Calculated properties

Compound  Symmetry  Functional  r2SCAN band gap without spin-orbit coupling [eV]
KSr₂YBr₈  P2/m  r2SCAN meta-GGA  4.57
KF₄  P4/mbm  r2SCAN meta-GGA  2.21